Computed values

We ran PBEsol+D3(BJ) on an isolated sheet of tin disulfide and found that its ionization potential is 6.65 eV.
We ran r2SCAN on an isolated sheet of HSnPO3 (uniaxial strain of +0.75% in the sheet plane, transverse to the shortest primitive vector) and found that its ionization potential is 6.40 eV.
We ran HSE06@PBE on an isolated sheet of ordered W0.5Mo0.5S2 (biaxial in-plane strain ε = +1%) and found that its ionization potential is 5.98 eV.
When an isolated sheet of GeSb2SeTe3 (uniaxial Δa/a_0 = -1%, with a the shortest lattice vector) is calculated with PBE (remark: doubtful: the k-points may have missed a band edge, or a crossing of bands), the ionization potential is 4.89 eV.
We ran rev-vdW-DF2 on an isolated sheet of ordered W0.5Mo0.5Te2 and found that its ionization potential is 5.01 eV.
We ran LDA on an isolated sheet of HfPtSe4 and found that its ionization potential is 5.28 eV.
When an isolated sheet of ordered InSe0.75S0.25 is calculated with PBEsol (remark: doubtful), the ionization potential is 6.14 eV.
We ran r2SCAN on an isolated sheet of ScGeBiTe4 (remark: doubtful) and found that its ionization potential is 6.02 eV.
We ran HSE06@PBE on an isolated sheet of ZrPtS2Se2 (uniaxial strain of +3% in the sheet plane, transverse to the shortest primitive vector) (remark: doubtful) and found that its ionization potential is 5.86 eV.
We ran HSE06@PBE on an isolated sheet of ZrSSe (biaxial in-plane strain ε = +1.5%) (remark: doubtful) and found that its ionization potential is 6.47 eV.
When an isolated sheet of CdTiCl6 (biaxial in-plane strain ε = +2.4%) is calculated with PBEsol, the ionization potential is 7.81 eV.
When an isolated sheet of tungsten disulfide is calculated with LDA, the ionization potential is 5.95 eV.